DFT results

(11-20) trigonal Ca3STe2 surface (P-3m1), 6.4 Å thick by GGA-PBEsol → electron affinity 2.92 eV
(010) orthorhombic CdZnS2 surface (Pna21), 11.9 Å thick by r2SCAN meta-GGA → electron affinity 3.88 eV